Simulation summary

[HSE06 on r²SCAN geometries] amorphous InGaZnO4, O atom (bonded to 2 In and 1 Zn; to 2 In and 2 Zn without the defect; 3.44 Å from the defect) at interstitial H (charge -1; as H on metal; nearest metals Ga at 1.6 Å, Zn at 1.8 Å, Zn at 2.9 Å, Zn at 3.2 Å and Zn at 3.3 Å) (remark: such values missed their lab check; a learned potential made the glass; the structure isn't a minimum in HSE06; usually not the lowest form at this charge): quadrupole coupling C_Q of ¹⁷O = 3.45 MHz